Simulation summary

Compound	Space group	Theory	Remark	Mixing energy relative to CsLiTeCl6 and CsLiTeBr6 in the P312 structure [meV per atom]
CsLiTeBrCl5	P1	LAK	doubtful: it includes the strain energy of another functional's geometry	-3.186